Simulation summary

Within PBE0-D3(BJ)//ωB97X-D3(BJ), the gas-phase dissociative ionization e⁻ + GeF4(PH3) → GeF4⁺ + PH3 + 2 e⁻ (remark: not checked against measurements) is found to have a thermodynamic energy threshold E$_{thr}$ at 0 K of 14.67 eV. the α-PbO$_{2}$ phase of TiO$_{2}$ with 2 Ga substituting for Ti and 2 Cl for O per 8-formula-unit cell (most stable configuration found, fully relaxed cell) was studied in r2SCAN+rVV10 (remark: this method missed its lab check; the α-PbO2-type cell is partly reconstructed; these methods wrongly put other TiO2 phases below rutile; the α-PbO2-type cell's phonons weren't tested), where its relative phase energy E − E(rutile) equals 16.9 meV per formula unit. the SiH$_{2}$I$_{2}$ adsorbate on the Si termination of hexagonal MoSi$_{2}$(10$\bar{1}$1) was studied in detailed balance with unit sticking on optB88-vdW//rev-vdW-DF2 (remark: the same calculation in rev-vdW-DF2 missed its lab check on binding energies), where its log10 of the thermal desorption rate constant k$_{des}$ in s⁻¹ at 200 °C equals 9.6, its log10 of the thermal desorption rate constant k$_{des}$ in s⁻¹ at 300 °C equals 10.7 and its log10 of the thermal desorption rate constant k$_{des}$ in s⁻¹ at 400 °C equals 11.5. the surface reaction CH$_{3}$CCH$_{2}$N(CH$_{3}$)CH$_{3}$_ads → N(CH$_{3}$)$_{2}$_ads + CH$_{3}$CCH$_{2}$_ads at the Ni/Si-terminated (111) surface of NiSi was studied in r2SCAN+rVV10//rev-vdW-DF2 (remark: not checked against measurements), where its reaction energy for separately adsorbed reactants and products equals -1.06 eV. Within r2SCAN-D4//ωB97X-D3(BJ), the reactant complex of the gas-phase oxidative addition Ni(PF3)3 + NH3 → NiH(NH2)(PF3)3 (singlet) (remark: not checked against measurements) is found to have a ΔH(298 K) relative to separated reactants of -113.2 kJ mol⁻¹. Within ωB97M(2)//PBE0-D3(BJ), the gas-phase reaction Ge(iPr-amd)2 → Ge(iPr-amd) + iPr-amd (iPr-amd: N,N'-diisopropylacetamidinato) (remark: not checked against measurements) is found to have a DH_298 (bond dissociation enthalpy) of 304.0 kJ mol⁻¹. Within TASK, vacant O site near the boundary between non-crystalline SiO$_{2}$ and non-crystalline InGaZnO$_{4}$ (site in the amorphous InGaZnO$_{4}$ film, 6.4 Å off interface 1, bonds to 1 gallium, 1 indium and 1 zinc) (remark: one site in one model; a metastable level in HSE06; the glass itself may hold the carrier; a nearby site is lower; a lower state of another sort isn't counted; a lower structure may be missing; the same calculation in HSE06 missed its lab check) is found to have a Fermi level above the amorphous InGaZnO$_{4}$ VBM at which charge states +2 and +1 have equal formation energy of 2.42 eV. Within LAK on r2SCAN geometries, an O atom (bonded to 3 In and 1 Zn; 2.92 Å from the defect) at interstitial H (charge -1; as H on metal; nearest metals In at 1.8 Å, In at 2.1 Å, Zn at 2.9 Å, In at 3.4 Å and In at 3.5 Å) in low-density a-InGaZnO$_{4}$ (ρ = 5.53 g/cm³) (remark: such values missed their lab check; a learned potential made the glass; usually not the lowest form at this charge) is found to have a ¹⁷O quadrupolar coupling constant C_Q of 0.98 MHz. Within r2SCAN+rVV10, CF$_{2}$ adsorbed on H-terminated Si(110), with one H on each top Si atom (not dissociated, surface concentration 0.80E14 cm-2) (remark: not checked against measurements; at best metastable, as a reacted form is lower in r2SCAN+rVV10; a bond of the surface opens) is found to have a binding energy to the surface (negative if bound) of -0.28 eV. Cl⁻ production by DEA to gas-phase IrCl₃Br with IrCl₂Br as the neutral fragment was studied in ωB97M-V//ωB97X-D3(BJ) (remark: not checked against measurements; a ground state's spin is unsure), where its thermodynamic energy threshold E$_{thr}$ at 0 K equals -1.53 eV. Within rev-vdW-DF2, CCHCHCHCCC* + O* → CCCHCHCCC* + OH* on Mo(110) (remark: this method missed its lab check; the barrier may be far too high, as the path may not begin at the reactant's lowest pose) is found to have an E$_{a}$ relative to separately adsorbed reactants of 1.85 eV. Within r2SCAN-D4//ωB97X-D3(BJ), the gas-phase DEA reaction NbOCl$_{3}$ + e⁻ → NbOCl$_{2}$⁻ + Cl (remark: not checked against measurements; a ground state's spin is unsure) is found to have a thermodynamic energy threshold E$_{thr}$ at 0 K of 2.59 eV. the electron-impact fragmentation of TaO(OH)$_{3}$ gas into the cation Ta(OH)$_{3}$⁺ and the atomic anion O⁻ was studied in ωB97M-V//ωB97X-D3(BJ) (remark: not checked against measurements), where its thermodynamic energy threshold E$_{thr}$ at 0 K equals 12.78 eV. Ta(CH$_{3}$)$_{4}$Cl* → Ta(CH$_{3}$)$_{3}$Cl* + CH$_{3}$* on Al-terminated Al$_{3}$Ta(110) was studied in r2SCAN+rVV10//rev-vdW-DF2 (remark: this method puts whole depositions too far uphill), where its reaction energy for separately adsorbed reactants and products equals -0.79 eV. Within RPBE ΔSCF on r2SCAN+rVV10 geometries, an O atom (bonded to H and C) of intact adsorbed EtCOOH on Rh(111) (clean surface) (surface coverage 1.01 nm⁻²) (remark: its lab check passed, but had no case like this) is found to have a BE(O 1s) relative to the Fermi edge with single-line experimental calibration of 533.06 eV. The reaction Al* + 3 F* + 2 HCl(g) → Al vacancy + AlFCl2(g) + 2 HF(g) at a top Al atom (originally bonded to 3 O and 3 F) on fluorinated α-Al$_{2}$O$_{3}$(0001) with 15.3×10¹⁴ F/cm² (surface area of 1.37 nm² per cell) was studied in RPBE//r2SCAN+rVV10 (remark: r2SCAN+rVV10 missed its lab check on which materials etch), where its overall reaction energy per removed atom equals 2.85 eV.